Calculated properties

compound  space group  theory  remark  result
Pd8SnBi2  C2/m, No. 12  r2SCAN  -  occupation n_4d per Pd atom 9.4; occupied Pd 4d band center relative to the Fermi level -2.74 eV; occupation n_5s per Sn atom 1.3; occupied Sn 5s band center relative to the Fermi level -8.23 eV; occupation n_5p per Sn atom 2.5; occupied Sn 5p band center relative to the Fermi level -4.03 eV
Ba2ZnGa  R3m  r²SCAN+rVV10  -  bulk modulus 14.8 GPa
C24H26N4S2  P-1, No. 2  r²SCAN+rVV10  -  calculated smallest direct gap 2.25 eV
AmGeO  R-3m, No. 166  HSE06  -  calculated energy band gap 1.14 eV
Lu2FeGa8  P4/mmm, No. 123  r2SCAN  -  mean Bader atomic volume of lutetium 14.4 Å³; mean Bader atomic volume of iron 13.4 Å³; mean Bader atomic volume of gallium 18.4 Å³
KTl2ReF8  P2/m  HSE06  -  calculated energy band gap 1.64 eV
A15 Nb3Bi  -  r2SCAN  -  mean Bader atomic volume of niobium 17.5 Å³; mean Bader atomic volume of bismuth 24.1 Å³
VMnIr6  P4/mmm, No. 123  r2SCAN  -  V-site V_zz -0.57 ×10²¹ V/m²; electric field gradient asymmetry η at the vanadium nucleus 0.00; magnitude of the V quadrupole coupling constant 0.715 MHz; V NQR frequency ν_NQR (highest line) 0.153 MHz; Mn-site V_zz -0.92 ×10²¹ V/m²; electric field gradient asymmetry η at the manganese nucleus 0.00
ScWB4  Immm  r2SCAN  -  mean ε2 over 800–2500 nm (interband only, no Drude term) 24
Na3CaEu2BiSb2  Amm2  r²SCAN+rVV10  -  Sb-site V_zz -2.18 ×10²¹ V/m²; electric field gradient asymmetry η at the antimony nucleus 0.22; magnitude of the Sb quadrupole coupling constant 28.6 MHz; Sb NQR frequency ν_NQR (highest line) 8.50 MHz
C5H5ON3  P-1, No. 2  r²SCAN+rVV10  -  elastic constant C24 -1.6 GPa; elastic constant C25 -1.3 GPa; elastic constant C26 -6.1 GPa; elastic constant C34 -0.1 GPa; elastic constant C35 -9.8 GPa; elastic constant C36 3.4 GPa
LaPt2GeSb  P21/m, No. 11  r2SCAN  -  compression modulus 126 GPa
Y2Rh3PtGe4  P-4m2  r2SCAN  metallic, and in good metals electrons carry most of the heat  K/μ 3.10; longitudinal wave speed c_L 4.90 km/s; S-wave velocity V_S 2.33 km/s; average sound velocity 2.62 km/s; Debye temperature 299 K; κ_L,min 0.78 W/m-K
Sm2OS2  P21/c, No. 14  r²SCAN shifted to the HSE06 gap  -  refractive index at 589 nm for light polarized at 41° to a 2.43; index of refraction along b at a wavelength of 589 nm 2.51; 589 nm refractive index for polarization 32° off the c-axis 2.51
KSnAsS5  Pbam, No. 55  r²SCAN+rVV10  -  m_e* 2.00 m₀
V2MoRu  P4/mmm, No. 123  r2SCAN  -  resistivity–mean free path product along the worst axis 13.7 ×10⁻¹⁶ Ω m²
CaB4Se7  Pmn21  r2SCAN  -  Bader partial charge averaged over Ca sites 1.55 e; Bader partial charge averaged over B sites 0.79 e; Bader partial charge averaged over Se sites -0.68 e
KAmW4O12  P4/mmm, No. 123  r²SCAN+U  -  Bader partial charge averaged over K sites 0.84 e; Bader partial charge averaged over Am sites 1.84 e; Bader partial charge averaged over W sites 2.95 e; Bader partial charge averaged over O sites -1.21 e
Hf3PdZn2  P4mm, No. 99  r2SCAN  -  optical reflectivity R at 450 nm 54 %; optical reflectivity R at 550 nm 50 %; optical reflectivity R at 633 nm 53 %; optical reflectivity R at 650 nm 53 %
Mn2CoIn  Imm2, No. 44  r2SCAN  -  DOS at E_F 0.35 per eV per atom
Nd3FeGaS7  P63  r2SCAN  -  hole effective mass m_h* in the (001) plane 26 m₀; m_h* (∥ c) 1.7 m₀
CaPtAl5  P4/mmm  r2SCAN  -  interband ε_2 at 3 eV 13; interband ε_2 at 5 eV 8.2
C6H10N2O4  Ibam, No. 72  r²SCAN+rVV10  -  m_e* 5.50 m₀
BaPd2InSn  P4/nmm, No. 129  r2SCAN  -  resistivity–mean free path product along the worst axis 50.4 ×10⁻¹⁶ Ω m²
KLiNpSe3  P21/m, No. 11  r²SCAN+rVV10  -  NN Li–Se separation 2.53 Å; NN Np–Se separation 2.74 Å; NN K–Se separation 3.38 Å
zirconium tetrabromide  C2/c, No. 15  r²SCAN+rVV10  -  effective mass of holes in the b direction 1.2 m₀; hole mass 7° off the a-axis 1.3 m₀; hole effective mass at 7 degrees from the direction perpendicular to the ab plane 5.8 m₀
KUBr6  C2/m, No. 12  r²SCAN+rVV10  -  electron effective mass m* (in-plane) 7.4 m₀; electron density-of-states effective mass 11 m₀; N_c at room temperature 9.1e+20 per cm³; energy offset of the next same-spin conduction band 0.00 eV; DOS effective mass m*_DOS (holes) 25 m₀; effective density of states at the valence band edge at room temperature 3.1e+21 per cm³
LiSrEuPoO6  Pc, No. 7  r2SCAN  -  enthalpy of formation -2.12 eV per atom
MgRh2In2  P4/mbm  r2SCAN  -  hyperbolic bandwidth 0.00 eV; mean ε2 over 800–2500 nm (interband only, no Drude term) 21
Ni3Se8  R-3  r2SCAN  -  occupation n_3d per Ni atom 8.6; occupied Ni 3d band center relative to the Fermi level -2.64 eV; occupation n_4p per Se atom 4.3; occupied Se 4p band center relative to the Fermi level -3.74 eV
Mg7Zn2Ga2  C2/m, No. 12  r2SCAN  -  Re ε_r at 633 nm wavelength -31; imaginary part of the dielectric function at 633 nm 22
Zr2Br3Cl3  Pm  r²SCAN+SOC  -  valence-band spin splitting 0.00 meV; CB spin splitting 0.00 meV